## hexagonal Fe3Ni3SbAs2 [P-62m]
r2SCAN+rVV10 results
remark: not the ground state; doubtful: it includes the strain energy of another functional's geometry
energy of mixing from FeNiAs and FeNiSb in the P-62m structure: 6.635 meV/atom